Computed values

| compound | symmetry | system | theory | remark | (+/0) level relative to the valence band maximum [eV] | (+/0) level's depth below the conduction band minimum [eV] | (0/-) level relative to the valence band maximum [eV] | (0/-) level's depth below the conduction band minimum [eV] |
|---|---|---|---|---|---|---|---|---|
| lithium calcium yttrium bromide (LiCaYBr<sub>6</sub>) | P-31c | Va<sub>Li</sub> center | DFT-HSE06 | further charges may be stable | 0.59 | 4.63 | 0.62 | 4.60 |